1. near-interface V_O–H defect in the m-HfO2(001)/a-SiO2 stack, 2.0 Å into the amorphous SiO2 from interface 1: TASK (remark: one site in one model; a metastable level in HSE06; the passivant doesn't stay bonded at the defect; includes a wider rearrangement of the stack; the same calculation in HSE06 missed its lab check) Et − EV (+3/+2, m-HfO2) 4.10 eV